DFT results

[DD-RSH-CAM] La2O2Se [I4/mmm], +0.5% biaxial strain in the (001) plane: computed energy band gap = 3.83 eV
[SG4] W2Ga [Fmmm, No. 69]: V/N = 15.3 Å³ per atom
[HSE06] Ag2Al3 [I4/mmm, No. 139]: near-Fermi-level density of states (DOS, window half-width ≈ 0.2 eV) = 0.223 states/eV per atom
[DD-r2SCANH] seleninyl difluoride [P21/m, No. 11]: computed energy band gap = 8.11 eV
[PET-OMat-S (machine-learned potential)] CdHg3Te4 [I-42m, No. 121]: enthalpy of formation = -0.23 eV/atom
[PBEsol] HfIrCu [Cmcm], -2.25% biaxial strain in the (010) plane, other dimensions held (remark: without LO-TO splitting): ω_max(Γ) = 274 cm^-1
[AM05] Cs2TeN2 [R-3m, No. 166]: V/N = 35.8 Å³ per atom
[HSE06] HfRhNiCu [Pmmm, No. 47] (remark: without LO-TO splitting): ω_max(Γ) = 239 cm^-1
[r2SCAN] Ti4Cr [I4/m, No. 87], under biaxial strain of -1.5% in the (001) plane (remark: without LO-TO splitting): ω_max(Γ) = 281 cm^-1
[OFR2] CaSbAsO6 [P312, No. 149]: electron band mass = 0.41 m_e
[PBEsol] RbNaCdO2 [C2/m, No. 12]: enthalpy of formation = -1.15 eV/atom
[MACE-MPA-0 (machine-learned potential)] aluminium diboride [P6/mmm, No. 191], +1.2% strain applied along the [11-20] axis: strain energy = 1.173 meV per atom, applied uniaxial stress (σ > 0 for tension) = 3.678 GPa
[GW (G0W0@PBEsol)] Rh3Ru [Pm-3m, No. 221]: computed energy band gap = 0.00 eV
[AK13] K2TlAsCl6 [R3, No. 146], +1.6% biaxial strain in (11-20), no Poisson relaxation (remark: doubtful: the cells may differ in a second way, such as a distortion that only some of them made, so their differences needn't come from the stated change): computed minimum vertical band gap = 3.319 eV
[GFN1-xTB (tight binding)] GaAl2P3 [I-4m2, No. 119], +1.2% strain applied along the [001] axis: V/N = 21.8 Å³ per atom
[r2SCAN] Pt4I5Br3 [P1, No. 1]: computed energy band gap = 1.39 eV
[r2SCAN] TaNbMoP3 [R3, No. 146]: enthalpy of formation = -0.93 eV/atom
[PBEsol] RaSnCl3F3 [P1, No. 1]: B0 = 18 GPa
[HSE06] MgGeSe2 [R-3m, No. 166]: computed energy band gap = 1.20 eV
[MACE-MPA-0 (machine-learned potential)] TiNbAl4 [F-43m, No. 216]: B0 = 162 GPa
[r2SCAN+D4] K6Ag2IBr3 [C2, No. 5]: V/N = 38.7 Å³ per atom
[PET-OMAD-S (machine-learned potential)] AgBSe2 [I-42d] (remark: without LO-TO splitting): ω_max(Γ) = 572 cm^-1
[LDA] chalcopyrite MgSiP2 [I-42d]: computed energy band gap = 1.21 eV; vs experiment: band gap 2.03 eV (chalcopyrite, 298 K, pseudodirect, E perpendicular to c, photoconductivity)
[HISS] NaCu2 [Fd-3m, No. 227]: B0 = 53 GPa